{"compound": "(102)-oriented Zn2AgTlS4 surface", "space_group": "I-42m, no. 121", "method": "r²SCAN", "E_vac − E_VBM [eV]": 5.87}
{"compound": "(110)-oriented HgCs2SiTe4 surface", "space_group": "I-42m, no. 121", "method": "r2SCAN+rVV10", "E_vac − E_VBM [eV]": 3.17}
{"compound": "(100)-oriented AgAsS surface", "space_group": "Pnma, no. 62", "method": "r2SCAN+rVV10", "E_vac − E_VBM [eV]": 4.73}
{"compound": "(100)-oriented Ta2Nd2O7Cl2 surface", "space_group": "C2/m, no. 12", "method": "r²SCAN", "remark": "4f levels left out", "E_vac − E_VBM [eV]": 8.08}
{"compound": "(101)-oriented TiGa24Ge5O48 surface", "space_group": "P2/m, no. 10", "method": "r²SCAN", "E_vac − E_VBM [eV]": 8.13}
{"compound": "(100)-oriented InCu16La7O32 surface", "space_group": "C2, no. 5", "method": "r²SCAN", "E_vac − E_VBM [eV]": 4.59}
{"compound": "(011)-oriented Al2CaSe2S2 surface", "space_group": "Cccm, no. 66", "method": "r2SCAN+rVV10", "E_vac − E_VBM [eV]": 6.76}
{"compound": "LuScN2", "space_group": "R-3m", "system": "(10-14) surface", "method": "r²SCAN", "E_vac − E_VBM [eV]": 3.42}